Calculated properties

[r2SCAN] monoclinic ordered InAl0.5Ga0.5O3 (Cm, #8) (remark: doubtful: it includes the strain energy of another functional's geometry): enthalpy of mixing ΔH_mix from the Cm end members InGaO3 and InAlO3 = -1.874 meV/atom